DFT (r2SCAN) predicts that interstitial I in RuSi [Pm-3m] (I takes a site of Si and pushes that atom out, under 1 bar of I2, if no compound forms) (remark: not checked against measurements; the small cell strains the interstitial, raising its energy) has a log10 of the solubility in I atoms per host atom (100 °C) of -173.0, a log10 of the solubility in I atoms per host atom (400 °C) of -97.7 and a log10 of the solubility in I atoms per host atom (800 °C) of -62.7. r²SCAN+rVV10 on rescaled r²SCAN geometries gives an I interstitial in W (tungsten) [Pm-3n, no. 223] (under 1 bar each of HI and H2, if no compound forms) (remark: not checked against measurements; the small cell strains the interstitial, raising its energy) a log10 of the solubility in I atoms per host atom (100 °C) of -168.2, a log10 of the solubility in I atoms per host atom (400 °C) of -95.6 and a log10 of the solubility in I atoms per host atom (800 °C) of -61.9. PBEsol on rescaled r²SCAN geometries gives an I interstitial in Ni2Al3 [P-3m1, no. 164] (I takes a site of Al and pushes that atom out, under 1 bar each of HI and H2, if no compound forms) (remark: not checked against measurements; the lowest interstitial has a host atom off its site, which may take a high barrier to reach; in the undisturbed crystal it would dissolve less, bind to vacancies much more strongly and perhaps move faster) a log10 of the solubility in I atoms per host atom (100 °C) of -57.1, a log10 of the solubility in I atoms per host atom (400 °C) of -33.8 and a log10 of the solubility in I atoms per host atom (800 °C) of -22.8. r²SCAN+rVV10 on rescaled r²SCAN geometries predicts that an I interstitial in NiAl (nickel monoaluminide) [Pm-3m, no. 221] (I takes a site of Al and pushes that atom out, under 1 bar of I2, if no compound forms) (remark: not checked against measurements; the lowest interstitial has a host atom off its site, which may take a high barrier to reach; the small cell strains the interstitial, raising its energy) has a log10 of the solubility in I atoms per host atom (100 °C) of -136.3, a log10 of the solubility in I atoms per host atom (400 °C) of -77.0 and a log10 of the solubility in I atoms per host atom (800 °C) of -49.4.